Calculated properties

Within r2SCAN+rVV10//rev-vdW-DF2, an adlayer of CH3 on Ru(10-15) (1.35 nm² cell) is found to have an E_ads per adsorbate at 10.3 nm⁻² (average, negative = bound) of -1.95 eV and an E_ads per adsorbate at 11.1 nm⁻² (average, negative = bound) of -1.86 eV.